First-principles data

Formula	Space group	Case	Functional	Maximum local magnetic moment (PBEsol+U+V) [μ_B]
calcite-type FeBO₃	No. 167	element: Fe	PBEsol+U+V (U and V by linear response)	3.99
Fe11 O16	No. 9	element: Fe	PBEsol+U+V (U and V by linear response)	3.90
Sr2AlGeRu2O10	P2/c	element: Ru	PBEsol+U+V (U and V by linear response)	1.38
Mg3Fe9O16	I-42d	element: Fe	PBEsol+U+V (U and V by linear response)	3.97
Mg1 O6 Ti3	No. 206	element: Ti	PBEsol+U+V (U and V by linear response)	0.69
Cu5 Fe1 In6 O13	No. 187	element: Fe	PBEsol+U+V (U and V by linear response)	3.75
Mn1 O5 Si1 Y1	No. 15	element: Mn	PBEsol+U+V (U and V by linear response)	3.22
Cu5FeSc6O13	P-6m2	element: Fe	PBEsol+U+V (U and V by linear response)	3.69
Cu1 Li1 Mn3 Te4	No. 33	element: Mn	PBEsol+U+V (U and V by linear response)	4.62